DFT results

MoW (100) surface in P4/nmm, 6.7 Å film
functional: HSE12s
remark: doubtful: it includes the strain energy of another functional's geometry
surface formation energy: 3.7 J/m^2

AuCa₂Sr (110) surface in P4mm, 10.6 Å film
functional: r2SCAN+SOC
remark: doubtful: it includes the strain energy of another functional's geometry
surface formation energy: 0.5 J/m^2

Zr3ZnN in Cmcm, (110) surface, 12.7 Å film
functional: BEEF-vdW
remark: doubtful: it includes the strain energy of another functional's geometry
surface formation energy: 2.0 J/m^2

FeSc₂Si₂ (010) surface in C2/m, 7.9 Å film
functional: MACE-MPA-0 (machine-learned potential)
surface formation energy: 1.9 J/m^2

VMn2Co in Fm-3m, (110) surface, 4.0 Å film
functional: GGA-PBEsol
remark: doubtful
surface formation energy: 2.8 J/m^2

AgAuK₂O₄ (010) surface in Amm2, 10.7 Å film
functional: HSE06 hybrid DFT
surface formation energy: 0.2 J/m^2

Ba₃SiO (001) surface in Pnma, 14.8 Å film
functional: r2SCAN+rVV10
surface formation energy: 0.6 J/m^2

Cu₂BaTe₂ (010) surface in Pnma, 4.4 Å film
functional: HSE06 hybrid DFT
surface formation energy: 0.4 J/m^2

NiRu₄ (110) surface in Immm, 8.6 Å film
functional: GGA-PBEsol
surface formation energy: 2.7 J/m^2

SnTaTi (001) surface in I4/mmm, 7.3 Å film
functional: r2SCAN meta-GGA
surface formation energy: 0.9 J/m^2

AlY₃Se₂ (001) surface in Immm, 12.7 Å film
functional: BLYP
remark: doubtful: it includes the strain energy of another functional's geometry
surface formation energy: 0.7 J/m^2

KAgInCl6 in C2, (100) surface, 10.4 Å film
functional: r2SCAN+SOC
remark: doubtful: it includes the strain energy of another functional's geometry
surface formation energy: 0.2 J/m^2